Simulation summary

## OH-terminated α-cristobalite SiO₂(101) bearing 4.9 single Si–OH groups per square nanometer, adsorbed product of the step O-MoCl4* + iPrOH → O-MoCl3(OiPr)* + HCl (earlier: MoCl5 binds at O-H and loses Cl as HCl), 0.61 nm⁻² coverage
r2SCAN on r2SCAN+rVV10 geometries results
remark: the product may have lower forms
vacuum level (VL) shift due to the adsorbate, referenced to the adsorbate-free surface: -0.10 eV